With HSE06, we obtain for a Sb-on-Sn substitution (Sb_Sn) in HfS7SeSn3 in R3m (1 out of 12) a calculated widest gap in the density of states around EF of 0.842 eV and a calculated HOMO-LUMO energy gap ΔEHL of 0.000 eV. With HSE06, we obtain for a neutral Br-site vacancy (V_Br) (site 1 of 2) in Br2CsFSn in P-1 (cell size N_atoms = 30) a calculated widest gap in the density of states around EF of 1.970 eV, a calculated HOMO-LUMO energy gap ΔEHL of 1.354 eV, a cell spin magnetic moment of 1 μ_B and a maximum site-projected spin moment of 0.092 μ_B. With HSE06, we obtain for HgMgP4Sn2 in I-4 a calculated widest gap in the density of states around EF of 1.311 eV and a calculated HOMO-LUMO energy gap ΔEHL of 1.311 eV. Calculations on a Ba-on-Rb substitution (Ba_Rb) in H4PdRb2 in I4/mmm (1 out of 8) with r²SCAN yield a calculated widest gap in the density of states around EF of 2.775 eV and a calculated HOMO-LUMO energy gap ΔEHL of 0.000 eV. With HSE06, we obtain for Ca substituting for Mg (site 1 of 2) in MgBiO3 in R3 (1 in 8) a calculated widest gap in the density of states around EF of 2.102 eV and a calculated HOMO-LUMO energy gap ΔEHL of 2.102 eV. Calculations on S substituting for C (site 1 of 3) in 6H-SiC in P63mc (1 in 24) with HSE06 (remark: doubtful: the cell, or its vacuum, may be too small for this result) yield a calculated widest gap in the density of states around EF of 0.779 eV. Experiment gives undoped SiC (α (mainly 6H), P63mc) a band gap of 2.86 eV (298 K). With r²SCAN, we obtain for Ca substituting for Mg in Rb2MgZn2Se4 in C2/m (1 in 4) a calculated widest gap in the density of states around EF of 2.543 eV and a calculated HOMO-LUMO energy gap ΔEHL of 2.543 eV. Calculations on a Pb-on-In substitution (Pb_In) (site 6 of 6) in In6SSe3Te2 in P3m1 (1 out of 18) with PBE0 (remark: doubtful: the k-mesh, or the interpolation on it, may be too coarse) yield a calculated widest gap in the density of states around EF of 0.685 eV, a cell spin magnetic moment of 1 μ_B and a maximum site-projected spin moment of 0.183 μ_B. Calculations on Sn substituting for Ga (site 1 of 2) in Ga3Al4As7 in I-4m2 (1 in 6) with HSE06 yield a calculated widest gap in the density of states around EF of 1.567 eV and a calculated HOMO-LUMO energy gap ΔEHL of 0.000 eV. Calculations on delafossite CuAlO2 in R-3m with HSE06 yield a calculated widest gap in the density of states around EF of 3.485 eV and a calculated HOMO-LUMO energy gap ΔEHL of 3.485 eV. Calculations on O3SrTi in R-3c with DD-RSH-CAM+SOC yield a calculated widest gap in the density of states around EF of 4.532 eV and a calculated HOMO-LUMO energy gap ΔEHL of 4.532 eV. When O3SrTi (perovskite) is measured, the band gap is 3.2 eV (indirect, approximate). With HSE06, we obtain for the neutral F self-interstitial (F_i) in F6Na2Sn in P42/mnm (cell size N_atoms = 36) (remark: doubtful) a calculated widest gap in the density of states around EF of 4.246 eV. With SOGGA, we obtain for a neutral As-site vacancy (V_As) (site 3 of 5) in Al7As5InP3 in Cm (cell size N_atoms = 48) a calculated widest gap in the density of states around EF of 0.638 eV and a calculated HOMO-LUMO energy gap ΔEHL of 0.060 eV. With LDA, we obtain for a neutral I-site vacancy (V_I) in a sheet of Ca2I6Mn (cell size N_atoms = 36) a calculated widest gap in the density of states around EF of 1.994 eV and a calculated HOMO-LUMO energy gap ΔEHL of 0.000 eV. Calculations on neutral antisite Ga on the In sublattice (Ga_In) (site 1 of 2) in GaIn3N6Sc2 in C2/m (cell size N_atoms = 36) with PBE0 yield a calculated widest gap in the density of states around EF of 2.228 eV and a calculated HOMO-LUMO energy gap ΔEHL of 2.228 eV. Calculations on ordered Hg0.4Zn0.6Se in Cm with HSE06 yield a calculated widest gap in the density of states around EF of 1.099 eV and a calculated HOMO-LUMO energy gap ΔEHL of 1.099 eV.